First-principles data

HSE06 hybrid DFT run on (11-20) InB2P2As surface (P3m1), 7.0 Å slab finished: computed VBM–CBM gap = 1.10 eV